When Pt(acac) adsorbed on Pt(111) (acac: acetylacetonate) is calculated with rev-vdW-DF2 (remark: this method missed its lab check), the E_f (vs. Pt(s), CH4(g), H2O(g), H2(g)) is 5.42 eV. We ran HSE06 on a C dopant on a Si site (C_{Si}) in α-quartz SiO2 (P3_221) (remark: a charge may not be stable; the carriers may be the host's own; the host's gap may be too narrow) and found that its (+/2+) double donor level above the valence band is 0.77 eV and its (+/2+) double donor level below the conduction band is 7.05 eV.